Calculated properties

According to WC, ordered ZnTe₀.₅Se₀.₅ (P-4m2, tetragonal) (remark: doubtful: it includes the strain energy of another functional's geometry) has a ΔH_mix relative to ZnSe (F-43m) and ZnTe (F-43m) of 22.82 meV atom⁻¹.